DFT results

Within an optimally tuned hybrid (PBE-based), Sr2Cd2SbAsF2 in Pmma is found to have a tuned short-range exact-exchange admixture of 24.5 % and a second central moment of the Wannier function used in the tuning procedure of 4.32 Å².
Within an optimally tuned hybrid (PBE-based), Sn3Zn4CdHg3PbO16 in #1 is found to have a tuned short-range exact-exchange admixture of 24.5 % and a second central moment of the Wannier function used in the tuning procedure of 1.01 Å².